Simulation summary

- VPtS2Se2 (space group C2/m), sheet, 2 layers: LDA electronic density of states near the Fermi level (within about 0.2 eV) 0.551 states/eV per atom, spin polarization near EF -10.99 %, maximum local spin moment 0.565 Bohr magnetons
- Ru2PtAg (space group R3m): r2SCAN+SOC electronic density of states near the Fermi level (within about 0.2 eV) 0.825 states/eV per atom, average band velocity magnitude at EF 4.848 10⁵ m/s
- trigonal CaZn2Bi2 (10-11) (space group P-3m1), t_film = 7.0 Å: r2SCAN+SOC electronic density of states near the Fermi level (within about 0.2 eV) 0.051 states/eV per atom
- hexagonal Hf4InC2As (space group P-6m2): LDA electronic density of states near the Fermi level (within about 0.2 eV) 0.404 states/eV per atom
- Pt5Cu (space group C2/m), (100) surface, 5.8 Å film: r2SCAN (remark: doubtful) electronic density of states near the Fermi level (within about 0.2 eV) 1.343 states/eV per atom
- monoclinic RuFeIr3 (100) (space group C2/m), t_film = 9.7 Å: r2SCAN (remark: doubtful) electronic density of states near the Fermi level (within about 0.2 eV) 1.052 states/eV per atom, spin polarization near EF -8.24 %, maximum local spin moment 3.040 Bohr magnetons
- rhombohedral Hf2C (11-20) (space group R-3m), t_film = 8.1 Å: WC (remark: doubtful: the average over energy may be far from the value at the Fermi level itself, and can even change the other way) electronic density of states near the Fermi level (within about 0.2 eV) 0.736 states/eV per atom
- orthorhombic Zr2BN (001) (space group Cmcm), t_film = 6.4 Å: r2SCAN electronic density of states near the Fermi level (within about 0.2 eV) 0.473 states/eV per atom
- hexagonal Y2AuCuSi2 (11-20) (space group P-6m2), t_film = 8.3 Å: r2SCAN (remark: doubtful) electronic density of states near the Fermi level (within about 0.2 eV) 0.245 states/eV per atom
- tetragonal Zr5TaZn4 (110) (space group P4/mmm), t_film = 4.7 Å: PBEsol (remark: doubtful) electronic density of states near the Fermi level (within about 0.2 eV) 1.273 states/eV per atom
- hexagonal LaPdSn (space group P-62m): r2SCAN electronic density of states near the Fermi level (within about 0.2 eV) 0.285 states/eV per atom
- NbFeP (space group Pnma), (010) surface, 3.6 Å film: PBEsol+SOC electronic density of states near the Fermi level (within about 0.2 eV) 0.991 states/eV per atom, maximum local spin moment 0.893 Bohr magnetons, magnitude of the largest atomic orbital magnetic moment 0.035 Bohr magnetons
- tetragonal InGa2Sn (100) (space group P4/nmm), t_film = 4.9 Å: LDA (remark: doubtful) electronic density of states near the Fermi level (within about 0.2 eV) 0.533 states/eV per atom
- ZrTaSi, slab cut parallel to the (001) plane, thickness t ≈ 7 Å (ordered-cell indices), Nb substitution at the outermost Zr sites: LDA electronic density of states near the Fermi level (within about 0.2 eV) 0.576 states/eV per atom
- tetragonal RhNi4Al5 (space group P4/mmm): PBEsol electronic density of states near the Fermi level (within about 0.2 eV) 0.385 states/eV per atom, polycrystalline shear modulus in the Voigt-Reuss-Hill approximation 82.39 GPa, aggregate Young's modulus Y (VRH) 214.5 GPa, elastic modulus C11 242.3 GPa, elastic modulus C12 147.5 GPa, elastic modulus C13 152.2 GPa
- tetragonal Pt2Pd3Cu (110) (space group P4/mmm), t_film = 5.8 Å: r2SCAN electronic density of states near the Fermi level (within about 0.2 eV) 1.438 states/eV per atom